Calculated properties

Calculations on HfTiAu2 [P4mm] (at 7.5 GPa) with r2SCAN yield an a-axis length of 3.363 Å, a length of lattice vector c of 6.114 Å, a ρ of 14.90 g/cm³, a mean nearest-neighbour distance of 2.753 Å, a shortest bond length from Hf to its first coordination sphere of 2.794 Å and a longest Hf–X distance (X = first-shell neighbor) of 3.363 Å.